First-principles data

According to MACE-MPA-0 (machine-learned potential), iridium lithium zinc germanide (Ir8Li3ZnGe4) in I4/mmm, no. 139 has a formation energy per atom of -0.2 eV/atom. According to PBEsol, cubic quadruple perovskite CaMn7O12 (remark: not the ground state) has a formation energy per atom of -1.9 eV/atom. At the TM level, intermetallic CeReIn5 in P4/mmm, no. 123 shows a formation energy per atom of -0.1 eV/atom. According to PBEsol, intermetallic Cu3Pb in R-3m, no. 166 has a formation energy per atom of 0.1 eV/atom. According to HSE06, zirconium titanium chromium sulfide (Zr2TiCrS8) in P-3m1, no. 164 (remark: doubtful: it includes the strain energy of another functional's geometry) has a formation energy per atom of -1.3 eV/atom. At the PBEsol level, intermetallic Nb8Rh in I4/mmm, no. 139 shows a formation energy per atom of -0.1 eV/atom. At the r²SCAN level, Al7P6Sb in Cm, no. 8 shows a formation energy per atom of -0.6 eV/atom. At the PBEsol level, copper zirconium phosphide (CuZrP2) in P4/nmm, no. 129 shows a formation energy per atom of -0.9 eV/atom. At the LDA level, IrGa4Al in I4/mcm (remark: doubtful: it includes the strain energy of another functional's geometry) shows a formation energy per atom of -0.3 eV/atom. At the SCAN level, potassium gold arsenide (KAu2As) in Cmcm, no. 63 (remark: doubtful: it includes the strain energy of another functional's geometry) shows a formation energy per atom of -0.5 eV/atom. According to HSE06, BrCa3Cl2P in P4/mmm, no. 123 has a formation energy per atom of -2.1 eV/atom. According to PET-MAD-S 1.6 (machine-learned potential), Na2Se4SiZn in I-42m, no. 121 has a formation energy per atom of -0.9 eV/atom.